| crystal | functional | remark | result |
|---|---|---|---|
| a-Ga₁₄In₁₂.₅Sn₁₁.₃O₆₂.₃ | r2SCAN+rVV10 | a learned potential made the glass | density (d) 6.207 g/cc; modulus of elasticity 115.843 GPa; average cation coordination number 5.318; mean bond length 2.043 Å; ΔEf -1.847 eV per atom |
| a-Sn₂₆.₉Zn₆.₅Ga₂.₅O₆₄.₁ | r2SCAN+rVV10 | a learned potential made the glass | density (d) 6.385 g/cc; modulus of elasticity 123.350 GPa; average cation coordination number 5.570; mean bond length 2.053 Å; ΔEf -1.725 eV per atom |
| NiB metallic glass (atomic ratio Ni:B = 74:26) | r2SCAN meta-GGA | a learned potential made the glass | density (d) 8.241 g/cc; average atomic coordination 11.743; mean bond length 2.346 Å; ΔEf -0.122 eV per atom |
| a-Al₂₉Zr₄Si₃.₆Li₃.₂O₆₀.₂ | r2SCAN+rVV10 | a learned potential made the glass | mass per unit volume 3.30 g/cc |
| amorphous Zr45Hf36Mg19 oxide | r2SCAN+rVV10 | a learned potential made the glass | mass per unit volume 6.73 g/cc |
| amorphous Sn72Ga28 oxide | r2SCAN+rVV10 | a learned potential made the glass | density (d) 6.277 g/cc; modulus of elasticity 126.596 GPa; average cation coordination number 5.563; mean bond length 2.031 Å; ΔEf -1.801 eV per atom |
| CoNbHf metallic glass (atomic ratio Co:Nb:Hf = 68:18:14) | r2SCAN meta-GGA | a learned potential made the glass; some cells are partly ordered | mass per unit volume 10.1 g/cc |
| a-GeSbTe (atomic ratio Ge:Sb:Te = 33:19:48) | r2SCAN+rVV10 | a learned potential made the glass | density (d) 5.689 g/cc; modulus of elasticity 28.514 GPa; average atomic coordination 2.933; mean bond length 2.769 Å; ΔEf 0.058 eV per atom |
| a-Zr₃₀.₃Hf₃O₆₆.₇ | r2SCAN+rVV10 | a learned potential made the glass | mass per unit volume 5.95 g/cc |
| a-Nb₁₃La₁₂.₃Ti₈O₆₆.₈ | r2SCAN+rVV10 | a learned potential made the glass | mass per unit volume 5.19 g/cc |
| a-Y₂₄.₄Sc₈.₁Zr₃.₅Hf₂.₇O₆₁.₂ | r2SCAN+rVV10 | a learned potential made the glass | mass per unit volume 5.25 g/cc |
| a-Hf₂₁.₆La₁₀.₄Si₆.₆O₄₀.₆N₂₀.₉ | r2SCAN+rVV10 | a learned potential made the glass | mass per unit volume 7.75 g/cc |